Computed values

ordered LiMg0.5Zn0.5H3 (R3)
functional: HSE06
remark: doubtful: the cell and its end members may not have kept one structure
energy of mixing from LiMgH3 and LiZnH3 in the R3c structure: 18.08 meV/atom